Formula	Symmetry	System	Functional	Remark	Result
Ga2Ir4MgSc	#123	neutral Ga-on-Mg antisite (Ga_Mg), 32 atoms/cell	DFT (LDA)	-	electronic density of states near the Fermi level (within about 0.4 eV) 0.175 states/eV per atom
Ag2BaSn2	#139	Rb substitutional on Ba (Rb_Ba), 1/5 substitution	r2SCAN+SOC	-	electronic density of states near the Fermi level (within about 0.4 eV) 0.403 states/eV per atom
NbVW2	#216	neutral vanadium monovacancy (v_V), 32 atoms/cell	DFT-HSE06	-	electronic density of states near the Fermi level (within about 0.4 eV) 0.674 states/eV per atom
Bi4CaTi3	#69	-	HSE12	-	electronic density of states near the Fermi level (within about 0.4 eV) 0.256 states/eV per atom
fluorite-type AuIn2	-	vanadium substitutional on Au, 1/8 substitution	DFT-r2SCAN	-	electronic density of states near the Fermi level (within about 0.4 eV) 0.389 states/eV per atom; degree of spin polarisation around EF 7.39 %; total spin moment per cell 3.283 μ_B; max. atomic spin moment ms 2.795 μ_B
Ba2Ir3O9	I23	F substituting for O (site 1 of 2), 1 in 18	HSE03	-	electronic density of states near the Fermi level (within about 0.4 eV) 0.304 states/eV per atom
AuMg2Rh	#123	neutral Mg-on-Rh antisite (Mg_Rh), 32 atoms/cell	r2SCAN+SOC	-	electronic density of states near the Fermi level (within about 0.4 eV) 0.294 states/eV per atom
AgAu5	#187	Ga substitutional on Au (Ga_Au) (site 3 of 3), 2.22% Ga-doped	r2SCAN+D4	-	electronic density of states near the Fermi level (within about 0.4 eV) 0.273 states/eV per atom
NiAl3	Pnma	-	DFT-r2SCAN	-	electronic density of states near the Fermi level (within about 0.4 eV) 0.267 states/eV per atom
Zr2WSi2	P4/mbm	neutral W vacancy, 30-atom cell	DFT-PBEsol	-	electronic density of states near the Fermi level (within about 0.4 eV) 0.415 states/eV per atom
Al6Cu3Sr2	#157	neutral N interstitial (N_i), 33 atoms/cell	DFT (LDA)	-	electronic density of states near the Fermi level (within about 0.4 eV) 0.436 states/eV per atom
La6AuGa	C2/m	-	AM05	-	electronic density of states near the Fermi level (within about 0.4 eV) 1.107 states/eV per atom
Mn2CoPdNi4	Pmmm	Fe substituting for Co, 1 in 4	DFT-r2SCAN	doubtful: the cell isn't fully relaxed	electronic density of states near the Fermi level (within about 0.4 eV) 0.573 states/eV per atom; degree of spin polarisation around EF -39.68 %; total spin moment per cell 50.31 μ_B; max. atomic spin moment ms 3.753 μ_B
AgAu2In2Sn	#115	neutral In-on-Ag antisite (In_Ag), 24 atoms/cell	optB88-vdW	doubtful	electronic density of states near the Fermi level (within about 0.4 eV) 0.332 states/eV per atom
Ca2RhPt3Si4	C222	Sr substituting for Ca, 1 in 6	DFT-r2SCAN	-	electronic density of states near the Fermi level (within about 0.4 eV) 0.380 states/eV per atom
Cu2Se3Si	#44	As substitutional on Se (As_Se) (next to 3 Cu and 1 Si), 1/15 substitution	DFT-PBEsol	-	electronic density of states near the Fermi level (within about 0.4 eV) 0.212 states/eV per atom
Ru6IrAg	P4/mmm	neutral Ru-on-Ag antisite, 32-atom cell	BLYP	-	electronic density of states near the Fermi level (within about 0.4 eV) 1.155 states/eV per atom
Bi3SbTe4Y8	#166	neutral B interstitial (B_i), 32 atoms/cell	SOGGA11	-	electronic density of states near the Fermi level (within about 0.4 eV) 0.394 states/eV per atom
AgAu3Bi2In2	#47	-	HISS	-	electronic density of states near the Fermi level (within about 0.4 eV) 0.324 states/eV per atom
IrO4Sc	#14	Pd substitutional on Ir (Pd_Ir), 1/8 substitution	DFT-r2SCAN	-	electronic density of states near the Fermi level (within about 0.4 eV) 0.548 states/eV per atom
Al2GeMn2Si	#74	-	DFT-PBEsol	-	electronic density of states near the Fermi level (within about 0.4 eV) 0.535 states/eV per atom; degree of spin polarisation around EF -42.61 %; max. atomic spin moment ms 1.623 μ_B; energy of mixing ΔE_mix (reference states: MnAlGe and MnAlSi, both in space group P4/nmm) 1.301 meV/atom
Cu2NiPd4	#12	-	DFT-r2SCAN	-	electronic density of states near the Fermi level (within about 0.4 eV) 0.748 states/eV per atom; degree of spin polarisation around EF -33.44 %; max. atomic spin moment ms 1.034 μ_B; energy of mixing ΔE_mix (reference states: Cu2Pd5 and Cu2Ni5, both in space group C2/m) -10.74 meV/atom
TaGe2	P3212	Mo substituting for Ta, 1 in 9	DFT (LDA)	-	electronic density of states near the Fermi level (within about 0.4 eV) 0.328 states/eV per atom
Ge2NiPtSi2Zr4	#8	-	DFT-r2SCAN	-	electronic density of states near the Fermi level (within about 0.4 eV) 0.463 states/eV per atom; VRH shear modulus G 82.52 GPa; Hill Young's modulus EH 211.6 GPa; energy of mixing ΔE_mix (reference states: Zr2NiGeSi and Zr2PtGeSi, both in space group C2/m) 5.396 meV/atom; Poisson's ratio νH in the Hill approximation 0.282; longitudinal acoustic velocity (polycrystalline average) 5.816 km/s